tetragonal SrNiN (#131)
functional: HSE06 hybrid DFT
calculated band-gap energy: 0.19 eV

trigonal Ti₃P₂S₈ (#164)
functional: HSE06 hybrid DFT
calculated band-gap energy: 0.55 eV

tetragonal MnV₂O₄ (#88)
functional: HSE06 hybrid DFT
calculated band-gap energy: 2.79 eV

tetragonal CuAlSnSe₄ (#82)
functional: GW (G0W0 from r²SCAN)
calculated band-gap energy: 1.71 eV
expt.: CuAlSnSe4 (tetragonal): band gap = 1.9 eV